crystal, symmetry, method, remark, volume per atom [Å³/atom]
Ti3Co6NiPt2, "C2/m, no. 12", r²SCAN, doubtful, 12.5